Simulation summary

Calculations on K2CuCrF6 (Fm-3m) with r²SCAN yield a theoretical density of 3.77 g/cm3, a signed distance to the hull of all other phases (positive above) of 45 meV per atom and a cohesive energy per atom of 4.19 eV atom⁻¹.

Calculations on V3F8 (R-3) with r2SCAN+U yield a theoretical density of 3.82 g/cm3, a signed distance to the hull of all other phases (positive above) of 47 meV per atom and a DOS(E_F) of 0.27 per eV per atom.

With r²SCAN, we obtain for Gd₂IrTl₂ (Pn3̄m) a theoretical density of 10.76 g/cm3, a signed distance to the hull of all other phases (positive above) of 309 meV per atom, a cohesive energy per atom of 4.11 eV atom⁻¹ and a DOS(E_F) of 0.92 per eV per atom.

Calculations on YAuSn (P6₃mc) with r²SCAN yield a theoretical density of 9.51 g/cm3, a cohesive energy per atom of 4.51 eV atom⁻¹ and a DOS(E_F) of 0.12 per eV per atom.

Calculations on FeV2Se4 (C2/m) with r²SCAN yield a theoretical density of 5.81 g/cm3, a signed distance to the hull of all other phases (positive above) of 29 meV per atom, a cohesive energy per atom of 4.25 eV atom⁻¹ and a DOS(E_F) of 0.20 per eV per atom.

With r²SCAN, we obtain for Cu₂MoO₅ (Cm) a theoretical density of 5.25 g/cm3, a signed distance to the hull of all other phases (positive above) of 142 meV per atom and a cohesive energy per atom of 4.74 eV atom⁻¹.

With r2SCAN+U, we obtain for SrCoTi2O6 (R3) a theoretical density of 4.97 g/cm3 and a signed distance to the hull of all other phases (positive above) of 84 meV per atom.

Calculations on Ni₂AlSi (P2₁) with r²SCAN yield a theoretical density of 6.25 g/cm3, a signed distance to the hull of all other phases (positive above) of 12 meV per atom, a cohesive energy per atom of 4.96 eV atom⁻¹ and a DOS(E_F) of 0.36 per eV per atom.

Calculations on Ba₂Cu₄Zr₃S₁₀ (C2/m) with r2SCAN+rVV10 yield a theoretical density of 4.48 g/cm3, a signed distance to the hull of all other phases (positive above) of 18 meV per atom and a cohesive energy per atom of 5.15 eV atom⁻¹.

With GGA-PBE, we obtain for Zr₂V₃Sb (P6₃/mmc) a theoretical density of 7.03 g/cm3, a signed distance to the hull of all other phases (positive above) of 72 meV per atom, a cohesive energy per atom of 5.46 eV atom⁻¹ and a DOS(E_F) of 0.89 per eV per atom.

Calculations on Rb₂ZnI₄ (P2₁/m) with r2SCAN+rVV10 yield a theoretical density of 4.19 g/cm3, a signed distance to the hull of all other phases (positive above) of -32 meV per atom and a cohesive energy per atom of 2.61 eV atom⁻¹.

Calculations on NaMnFeH₇ (R3m) with GGA-PBE yield a theoretical density of 2.35 g/cm3, a signed distance to the hull of all other phases (positive above) of 104 meV per atom and a cohesive energy per atom of 2.53 eV atom⁻¹.

With GGA-PBEsol, we obtain for VCrIr₆ (Fm3̄m) a theoretical density of 19.23 g/cm3 and a DOS(E_F) of 0.71 per eV per atom.

Calculations on Sc2BeGa (Fm-3m) with r²SCAN yield a theoretical density of 4.05 g/cm3, a cohesive energy per atom of 4.05 eV atom⁻¹ and a DOS(E_F) of 0.578 per eV per atom.

With r2SCAN+rVV10, we obtain for Hg₂WO₄ (P2/c) a theoretical density of 8.24 g/cm3, a signed distance to the hull of all other phases (positive above) of 86 meV per atom and a cohesive energy per atom of 4.47 eV atom⁻¹.

Calculations on HfCu₂P₂ (P3̄m1) with r²SCAN yield a theoretical density of 8.03 g/cm3, a signed distance to the hull of all other phases (positive above) of -78 meV per atom, a cohesive energy per atom of 4.90 eV atom⁻¹ and a DOS(E_F) of 0.10 per eV per atom.

Calculations on BaNi₂Ru₂B₄ (P4̄) with GGA-PBE yield a theoretical density of 7.43 g/cm3, a signed distance to the hull of all other phases (positive above) of 77 meV per atom, a cohesive energy per atom of 5.78 eV atom⁻¹ and a DOS(E_F) of 0.47 per eV per atom.

Calculations on W₂RhB₂ (Cmmm) with r²SCAN yield a theoretical density of 14.64 g/cm3, a signed distance to the hull of all other phases (positive above) of 111 meV per atom, a cohesive energy per atom of 7.01 eV atom⁻¹ and a DOS(E_F) of 0.58 per eV per atom.

Calculations on BaFe₄S₇ (Cm) with r²SCAN yield a theoretical density of 3.61 g/cm3 and a cohesive energy per atom of 4.29 eV atom⁻¹.

With GGA-PBE, we obtain for BaSrTe2 (R-3m) a theoretical density of 4.87 g/cm3, a signed distance to the hull of all other phases (positive above) of 6 meV per atom and a cohesive energy per atom of 3.86 eV atom⁻¹.

Calculations on CrNi (P4/mmm) with GGA-PBE yield a theoretical density of 8.01 g/cm3, a signed distance to the hull of all other phases (positive above) of 34 meV per atom, a cohesive energy per atom of 4.43 eV atom⁻¹ and a DOS(E_F) of 1.32 per eV per atom.

With r²SCAN, we obtain for Cm₂Mo₃Si₄ (P2₁/c) a theoretical density of 9.68 g/cm3, a signed distance to the hull of all other phases (positive above) of -31 meV per atom, a cohesive energy per atom of 5.37 eV atom⁻¹ and a DOS(E_F) of 0.49 per eV per atom.

With r2SCAN+rVV10, we obtain for HgPtF₆ (R3̄) a theoretical density of 7.76 g/cm3, a signed distance to the hull of all other phases (positive above) of -77 meV per atom and a cohesive energy per atom of 3.13 eV atom⁻¹. As measured, HgPtF6 (R-3) has a density of 7.55 g/cm³ (LiSbF6 type, powder).

With r2SCAN+rVV10, we obtain for MnPtO₄ (P1) a theoretical density of 8.48 g/cm3, a signed distance to the hull of all other phases (positive above) of 40 meV per atom and a cohesive energy per atom of 4.83 eV atom⁻¹.